We ran r2SCAN meta-GGA on interstitial Fe (Fe_i) diffusion in ZrN (space group Fm-3m) (remark: not checked against measurements) and found that its migration barrier (in all three dimensions) is 0.11 eV and its solution energy at the highest saddle (against bulk Fe) is 7.04 eV.
When diffusion of the pair of substitutional Al and a vacancy on Ta sites along the (11-22) twin boundary in WC-type TaN is calculated with GGA-PBEsol (remark: not checked against measurements), the migration barrier (along [1-100]) is 2.65 eV and the migration barrier (along [11-2-3]) is 2.26 eV.
When Rh migration by the interstitial mechanism in TiSi2 (space group Cmcm) (axes a < c < b) is calculated with optB86b-vdW on r²SCAN geometries (remark: not checked against measurements), the migration barrier (within the (010) plane) is 3.02 eV, the upper bound on the migration barrier (in all three dimensions) is 4.27 eV and the solution energy at the highest saddle (against bulk Rh) is 3.52 eV.
We ran RPBE on diffusion of the interstitial B along the Σ5 (310)[001] symmetric tilt grain boundary in θ-CuAl2 (remark: not checked against measurements; some host atoms leave their sites in the lowest form) and found that its migration barrier (along [001]) is 0.54 eV.